DFT results

At the PBE level, the (001) face of cubic sodium (Na) (space group Pm-3n) (4.1 Å thick film) shows a calculated Eg of 0.00 eV. As measured, bulk Na (bcc, Im-3m) has a band gap of 0 eV (a metal, no gap).
At the LDA level, the (0001) surface of La3Sc (space group P63/mmc) (14.2 Å film) shows a work function of 3.47 eV.
According to mBJ, a neutral V_{Ge} center (site 2 of 3) in monoclinic Ge3Si3N8 (space group Pm) (calculated in a cell of 28 atoms) has a calculated largest energy gap near the Fermi level of 1.599 eV and a calculated energy gap between occupied and unoccupied states of 0.000 eV.
According to PBEsol, an ultrathin sheet of ZrTi3Te4P2 has an average nearest-neighbor distance of 2.595 Å, a separation of the outermost nuclei along the surface normal of 6.419 Å, a lattice parameter a of 3.631 Å, a b of 6.295 Å, an average nearest-neighbor distance around Ti (CN = 6) of 2.620 Å and an average nearest-neighbor distance around Zr (CN = 6) of 2.708 Å.